{"compound": "Sn4CaSe5", "space_group": "Immm", "system": "antimony substitutional on tin (Sb_Sn) (site 2 of 2), sublattice concentration 1/12", "method": "HSE06 hybrid DFT", "remark": "doubtful: the k-points may have missed a band edge, or a crossing of bands", "theoretical largest spacing between adjacent energy levels near the Fermi level [eV]": 0.406}